* gaseous BHCl, name: chlorohydridoboron: CCSD(T)//ωB97X-D3(BJ) (remark: not checked against measurements) vertical ionization energy 8.66 eV, adiabatic electron affinity 0.72 eV, anion vertical detachment energy 1.28 eV
* bare Pt(111), reaction MoCl5 → MoCl4* + Cl* at a full inhibitor layer of aniline (bound by aniline → aniline*; 1.8 per nm²), less one molecule per cell,, 1.67 nm² cell, gas at 10 Pa: transition-state theory on r2SCAN+rVV10 (remark: not checked against measurements; the product can fall back, so it assumes a further step that takes 1 s; with estimated vibrations) log10 of the net rate per site in s⁻¹, ignoring competing reactions (250 °C) -0.6, log10 of the net rate per site in s⁻¹, ignoring competing reactions (400 °C) -0.3, log10 of the net rate per site in s⁻¹, ignoring competing reactions (550 °C) -0.1